First-principles data

crystal, symmetry, system, functional, remark, result, lab value
ordered Sn0.2Si0.8C, "R3m, rhombohedral", -, HSE06, -, calculated width of the largest electronic gap close to EF 1.721 eV; calculated energy of the lowest unoccupied state relative to the highest occupied state 1.721 eV, -
Al3SbP2, Cc, -, HSEsol, -, calculated width of the largest electronic gap close to EF 1.761 eV; calculated energy of the lowest unoccupied state relative to the highest occupied state 1.761 eV, -
BaSrZr2O6, I-42m, "N substituting for O (site 1 of 2), 8.33% N", AM05, -, calculated width of the largest electronic gap close to EF 2.358 eV; calculated energy of the lowest unoccupied state relative to the highest occupied state 0.000 eV, -
V2MnK2O7, "P-42_1m, tetragonal", -, HSE06, -, calculated width of the largest electronic gap close to EF 2.861 eV; calculated energy of the lowest unoccupied state relative to the highest occupied state 2.861 eV; maximum local spin moment 4.433 μB, -
BiLiCl2Br2, "Cmmm, orthorhombic", "neutral Br-on-Cl antisite defect, 24-site supercell", HSE06@PBE, -, calculated width of the largest electronic gap close to EF 3.098 eV; calculated energy of the lowest unoccupied state relative to the highest occupied state 3.098 eV, -
SiPCl, "P1, triclinic", "Br-on-Cl substitution, 1 in every 10 substituted", HSE06, -, calculated width of the largest electronic gap close to EF 1.164 eV; calculated energy of the lowest unoccupied state relative to the highest occupied state 1.164 eV, -
Ge3Si3N8, R-3m, -, PBEsol, -, calculated width of the largest electronic gap close to EF 1.645 eV; calculated energy of the lowest unoccupied state relative to the highest occupied state 1.645 eV, -
LaSi2NbO8, "I-4m2, tetragonal", -, PBE, -, calculated width of the largest electronic gap close to EF 2.343 eV; calculated energy of the lowest unoccupied state relative to the highest occupied state 2.343 eV, -
Bi2Sb4Te9, "P1, triclinic", "neutral vacancy on the Te sublattice (site 1 of 9), 30-site supercell", r²SCAN0, -, calculated width of the largest electronic gap close to EF 1.378 eV; calculated energy of the lowest unoccupied state relative to the highest occupied state 1.378 eV, -
potassium bromide, "R-3m, rhombohedral", "Te-on-Br substitution, (111)-oriented, in-plane biaxial strain of -2.4%, 1 of 16 sites doped", HSE06, -, calculated width of the largest electronic gap close to EF 2.755 eV; calculated energy of the lowest unoccupied state relative to the highest occupied state 1.287 eV; net spin magnetization integrated over the cell 1 μB; maximum local spin moment 0.470 μB, undoped KBr (Fm-3m): band gap = 7.6 eV
TiSnS3Se, P3m1, "neutral O interstitial, under +1.6% of biaxial strain in the (0001) plane, 24-atom cell", r²SCAN+D3(BJ)-ATM, "doubtful: the cells may differ in a second way, such as a distortion that only some of them made, so their differences needn't come from the stated change", calculated width of the largest electronic gap close to EF 0.918 eV; calculated energy of the lowest unoccupied state relative to the highest occupied state 0.918 eV, -
InScYN3, "P3m1, trigonal", "neutral Sc-on-Y antisite defect, 24-site supercell", BLYP, -, calculated width of the largest electronic gap close to EF 1.204 eV; calculated energy of the lowest unoccupied state relative to the highest occupied state 1.204 eV, -